r²SCAN+rVV10 gives the reaction B-C + H2O → B-OH + H-C of one molecule with one B-C bond in amorphous SiBCN with 8% H (modelled as Si28B24N54C8H10) (at one 1.59 Å bond picked for a low transition state, with the attacked B bonded to 2 N and 1 C, and the leaving C to 3 B and 1 Si at angles of 99°, 116° and 126° to the bond, with the molecule beside it, before it reacts) (remark: the glass is a bond-switching model) a q_Bader(attacked B) of 2.20 e, a Bader charge on the leaving C atom of -2.60 e, a Bader charge of the oxygen from the molecule of -1.36 e and a Bader charge on the transferred H atom of 0.64 e.